Calculations on the (1110) surface plane of cadmium beryllium telluride (CdBe4Te5) (I-4m2) with r²SCAN+rVV10 yield an E_vac − E_CBM (semilocal DFT) of 3.12 eV and a semi-local DFT ionization potential (IP) of 5.21 eV.

Calculations on the (110) surface of MgCd3Te4 (P-43m) with r²SCAN+rVV10 yield an E_vac − E_CBM (semilocal DFT) of 4.09 eV and a semi-local DFT ionization potential (IP) of 5.71 eV.

Calculations on the (010) surface plane of silver cadmium aluminum telluride (AgCdAlTe3) (Cm) with r²SCAN+rVV10 yield an E_vac − E_CBM (semilocal DFT) of 3.92 eV and a semi-local DFT ionization potential (IP) of 4.96 eV.

Calculations on the (100) surface of Sr2ZnMoO6 (I4/m) with r²SCAN+rVV10 (remark: about 0.6 eV less on a face of like energy) yield an E_vac − E_CBM (semilocal DFT) of 3.92 eV and a semi-local DFT ionization potential (IP) of 6.40 eV.

With r²SCAN+rVV10, we obtain for α-CsSO2F (210) an E_vac − E_CBM (semilocal DFT) of 1.43 eV and a semi-local DFT ionization potential (IP) of 6.35 eV.

With DFT (r2SCAN), we obtain for the (110) surface plane of magnesium cadmium sulfide (Mg3CdS4) (P-43m) an E_vac − E_CBM (semilocal DFT) of 3.43 eV and a semi-local DFT ionization potential (IP) of 6.72 eV.

With r²SCAN+rVV10, we obtain for Zn2TeO5 (100) (C2/c) an E_vac − E_CBM (semilocal DFT) of 5.70 eV and a semi-local DFT ionization potential (IP) of 7.64 eV.

With DFT (r2SCAN), we obtain for the (001) surface plane of gallium aluminum oxide (GaAl3O6) (P-1) an E_vac − E_CBM (semilocal DFT) of 2.35 eV and a semi-local DFT ionization potential (IP) of 7.00 eV.

Calculations on PbFeO4B (101) (Pnma) with r²SCAN+rVV10 yield an E_vac − E_CBM (semilocal DFT) of 4.21 eV and a semi-local DFT ionization potential (IP) of 5.75 eV.

With r²SCAN+U+rVV10, we obtain for TiFeLaSrO6 (110) (F-43m) (remark: a learned potential puts a cut that couldn't be used 0.19 J/m² lower; the crystal distorts in a learned potential) an E_vac − E_CBM (semilocal DFT) of 3.89 eV and a semi-local DFT ionization potential (IP) of 6.37 eV.

Calculations on Mo2BaTeO9 (102) (P2_1) with r²SCAN+rVV10 (remark: a learned potential puts a cut that couldn't be used 0.07 J/m² lower) yield an E_vac − E_CBM (semilocal DFT) of 4.97 eV and a semi-local DFT ionization potential (IP) of 8.05 eV.

With r²SCAN+rVV10, we obtain for Cd2SeS (11-20) (P3m1) an E_vac − E_CBM (semilocal DFT) of 4.70 eV and a semi-local DFT ionization potential (IP) of 5.94 eV.